Computed values

Within r²SCAN + SOC, CrFeNi2 (I-4m2) is found to have a magnetocrystalline anisotropy coefficient of -0.67 MJ/m³ and an E_MCA of -0.096 meV per magnetic atom.
Within r²SCAN + SOC, PtRh₆Ni₂ (#12) is found to have a magnetocrystalline anisotropy coefficient of 3.07 MJ/m³, an E_MCA of 1.2 meV per magnetic atom, an anisotropy field of 19 T, a dimensionless magnetic hardness (κ) of 4.71 and a theoretical maximum energy product of 35 kJ/m³.
Within r²SCAN + SOC, Al₂W₃V₃ (#155) is found to have a magnetocrystalline anisotropy coefficient of -0.088 MJ/m³ and an E_MCA of -0.021 meV per magnetic atom.
Fe₂MgLa₂ (#65) was studied in r²SCAN + SOC, where its magnetocrystalline anisotropy coefficient equals 0.49 MJ/m³, its E_MCA equals 0.19 meV per magnetic atom, its anisotropy field equals 3.2 T, its dimensionless magnetic hardness (κ) equals 2.06 and its theoretical maximum energy product equals 29 kJ/m³.